{"compound": "amorphous SiO2 with 4.1 OH per nm²", "system": "tris(tert-butoxy)(hydroxy)silane adsorbed on a full inhibitor layer of (dimethylamino)trimethylsilane (bound by SiMe3(NMe2) + H* → SiC3H9* + C2H7N; 2.8 per nm²), 1.45 nm² cell", "method": "transition-state theory on r2SCAN+rVV10", "remark": "not checked against measurements; one patch of a glass that a learned potential made; the slab has a lower form; with estimated vibrations", "log10 of the rate constant of molecular desorption in s⁻¹ (150 °C)": 12.2}
{"compound": "bare Cu(111)", "system": "bis(cyclopentadienyl)dimethylhafnium adsorbed on a full inhibitor layer of aniline (bound by aniline → C6H6N* + ½ H2; 5.4 per nm²), 1.48 nm² cell", "method": "transition-state theory on optB88-vdW//r2SCAN+rVV10", "remark": "not checked against measurements; with estimated vibrations", "log10 of the rate constant of molecular desorption in s⁻¹ (150 °C)": 11.4, "log10 of the rate constant of molecular desorption in s⁻¹ (250 °C)": 12.6}
{"compound": "pristine TiN(100)", "system": "MoO2Cl2 adsorbed on a full inhibitor layer of p-toluidine (bound by toluidine → C7H8N* + ½ H2; 5.6 per nm²), less one molecule per cell,, lateral cell area: 1.78 nm²", "method": "transition-state theory on optB88-vdW//r2SCAN+rVV10", "remark": "not checked against measurements; it binds more strongly between the inhibitors; with estimated vibrations", "log10 of the rate constant of molecular desorption in s⁻¹ (250 °C)": 11.5, "log10 of the rate constant of molecular desorption in s⁻¹ (400 °C)": 12.6}
{"compound": "clean ruthenium (0001) surface", "system": "bis(acetylacetonato)dicarbonylruthenium adsorbed on a full inhibitor layer of butanethiol (bound by BuSH → C4H9S* + ½ H2; 5.7 per nm²), lateral cell area: 1.57 nm²", "method": "transition-state theory on optB88-vdW//r2SCAN+rVV10", "remark": "not checked against measurements; with estimated vibrations", "log10 of the rate constant of molecular desorption in s⁻¹ (150 °C)": 10.3, "log10 of the rate constant of molecular desorption in s⁻¹ (250 °C)": 11.9, "log10 of the rate constant of molecular desorption in s⁻¹ (350 °C)": 13.0}
{"compound": "hydroxylated monoclinic HfO₂(-111) surface with 2.3 terminal and 2.3 bridging OH groups per nm²", "system": "tetrakis(dimethylamido)hafnium adsorbed on a full inhibitor layer of (dimethylamino)trimethylsilane (bound by SiMe3(NMe2) + H* → SiC3H9* + C2H7N; 3.1 per nm²), less one molecule per cell,, lateral cell area: 1.31 nm²", "method": "transition-state theory on HSE06-D3(BJ)//r2SCAN+rVV10", "remark": "not checked against measurements; the reference layer relaxed to a lower form; with estimated vibrations", "log10 of the rate constant of molecular desorption in s⁻¹ (150 °C)": 10.4, "log10 of the rate constant of molecular desorption in s⁻¹ (250 °C)": 12.1}
{"compound": "Si(100)-(2×1), with one H on each dimer atom", "system": "MoO2Cl2 adsorbed, 1.18 nm² cell", "method": "transition-state theory on r2SCAN+rVV10", "remark": "not checked against measurements; a lower, reacted state exists", "log10 of the rate constant of molecular desorption in s⁻¹ (150 °C)": 12.6}
{"compound": "clean tungsten (110) surface", "system": "W(CO)6 adsorbed on a full inhibitor layer of aniline (bound by aniline → C6H6N* + ½ H2; 2.7 per nm²), less one molecule per cell,, lateral cell area: 1.48 nm²", "method": "transition-state theory on optB88-vdW//r2SCAN+rVV10", "remark": "not checked against measurements; with estimated vibrations", "log10 of the rate constant of molecular desorption in s⁻¹ (150 °C)": 11.6}